Computed values

AlGeNd in No. 109 by HSE (remark: 4f levels left out) => calculated E_gap 0.00 eV